Calculated properties

[r2SCAN] CsCuCdF6 (space group Imma): CBM effective mass = 2.80 m_e
[HSE06] TaVO4 (space group I4_1md): calculated band gap Eg = 2.8 eV
[r2SCAN] LiHC2O2 (space group P-1): stiffness matrix element C11 = 57.7 GPa, stiffness matrix element C12 = 21.3 GPa, stiffness matrix element C13 = 34.4 GPa, stiffness matrix element C22 = 72.8 GPa, stiffness matrix element C23 = 23.5 GPa, stiffness matrix element C33 = 138 GPa
[r2SCAN+rVV10] Sb2TeCl (space group R-3m): Sb–Sb nearest-neighbor distance = 2.88 Å, Sb–Cl nearest-neighbor distance = 2.89 Å, Sb–Te nearest-neighbor distance = 2.96 Å
[r2SCAN] Y2ZnGa2 (space group P4/mbm): electric field gradient Vzz at Y = -5.71 ×10²¹ V/m², quadrupole asymmetry parameter for yttrium = 0.50, electric field gradient Vzz at Zn = -0.39 ×10²¹ V/m², quadrupole asymmetry parameter for zinc = 0.00, unsigned quadrupole coupling constant (QCC) of Zn = 1.16 MHz, maximum zinc nuclear quadrupole resonance (NQR) frequency = 0.348 MHz
[r2SCAN+U] LiMgMoF6 (space group P-31c): density of states effective mass for electrons = 29 m_e, conduction band effective density of states Nc at room temperature = 4e+21 cm^-3, energy separation to the next conduction band of the same spin = 0.00 eV, hole DOS mass mdh = 29 m_e, valence band effective density of states Nv at room temperature = 3.9e+21 cm^-3, energy separation to the next valence band of the same spin = 0.00 eV
[r2SCAN shifted to the HSE06 gap] BaPbSn (space group P3m1): n(E ⊥ c) at 589 nm = 4.31, nc(589 nm) = 3.42
[r2SCAN+U+rVV10 shifted to the HSE06 gap] Rb4MnSbCl12 (space group P4/mmm): n(E ⊥ c) at 589 nm = 1.94, nc(589 nm) = 1.96